First-principles data

the reaction CHNC(CH3)NCH* → CHNC(CH3)NC* + H* on Al/Ru-terminated RuAl(110) was studied in optB88-vdW//rev-vdW-DF2 (remark: not checked against measurements), where its ΔrE for separately adsorbed species equals -0.58 eV.

Within HSE06-D3(BJ)//r²SCAN+rVV10, the etch step Br2(g) → 2 Br (near the surface, with no covalent bond to it), with none of the surface's bonds parted (the first reaction of Br2 near the Si-Si back bond of (*Si)3SiCl) on Si(111), with one Cl on each top Si atom (1.15 nm² cell) (remark: not checked against measurements; the path was followed in a higher electronic state) is found to have an energy change from the separated reactants to the product of 1.92 eV.